| compound | symmetry | expt. | method | remark | ω_LO(q → 0) [cm⁻¹] |
|---|---|---|---|---|---|
| zero-dimensional perovskite Cs4PbBr6 | R-3c | - | PBE0 | the highest of several in any direction | 124 |
| ZnAl2O4 spinel | Fd-3m | - | r2SCAN+D3 | the highest of several | 838 |
| zircon-type LuVO4 | I41/amd | - | r2SCAN0 | the highest of several in any direction | 1019 |
| anatase (TiO₂) | - | - | r2SCAN+D4 | the highest of several in any direction | 868 |
| RbClO₃ | R3m | - | revPBE | it relaxed far from the starting structure; the highest of several in any direction | 962 |
| roquesite (CuInS₂) | - | - | r2SCAN+D4 | the highest of several in any direction | 344 |
| BiTeI | P3m1 | - | r2SCAN+rVV10 | the highest of several in any direction | 156 |
| tetragonal AgGaS₂ | - | - | HSE06+D3 | the highest of several in any direction | 413 |
| 1T-PtS2 | P-3m1 | - | B3LYP | it relaxed far from the starting structure; the highest of several in any direction | 332 |
| 2H-SnS₂ | - | - | PBE+D3 | the highest of several in any direction | 348 |
| Ta₃N₅ | Cmcm | - | r2SCAN+D3 | the highest of several in any direction | 964 |
| ilmenite CoTiO₃ | - | - | HSE06 | the highest of several in any direction | 776 |
| tetragonal CaWO₄ | - | - | r2SCAN+rVV10 | the highest of several in any direction | 907 |
| rock salt EuTe | - | EuTe (phase not stated): zone-centre LO phonon 145 cm⁻¹ (1.8 K, resonant Raman scattering) | r2SCAN | the same as its TO mode, since it is a metal in this method | 110 |
| K₃GdF₆ | P2₁/c | - | PBEsol | the highest of several in any direction | 432 |
| monoclinic K₃YF₆ | - | - | revPBE | the highest of several in any direction | 426 |
| wolframite-type MgWO₄ | - | - | r2SCAN+D4 | the highest of several in any direction | 928 |
| scheelite SrWO₄ | - | - | HSE06+D3 | the highest of several in any direction | 931 |
| RbCoF₃ | Pm-3m | - | PBE+D3 | the highest of several | 431 |
| rutile MgF2 | P42/mnm | - | PBEsol | the highest of several in any direction | 605 |
| cubic Co₃O₄ | - | - | HSE06 | the highest of several | 745 |
| orthorhombic MoO₃ | - | - | B3LYP | it relaxed far from the starting structure; the highest of several in any direction | 1074 |
| spinel ZnMn₂O₄ | - | - | PBEsol | the highest of several in any direction | 672 |
| cubic Ag₂MoO₄ | - | - | PBE | the highest of several | 827 |